According to DFT (r2SCAN), H_i in a-InGaZnO₄ (quench rate 3 K/ps) (mean of the samples) (remark: a learned potential made the glass; the activation energy is too high, to judge by measurements) has a long-range Em from the lowest-energy site in the +1 charge state of 1.27 eV.